Calculated properties

1. wurtzite AlN (P6₃mc), hydrogen atom occupying a nitrogen lattice site (H_N): HSE06 H–Al nearest-neighbour bond length for charge -2 1.75 Å, off-center displacement of H (charge state -2) 1.36 Å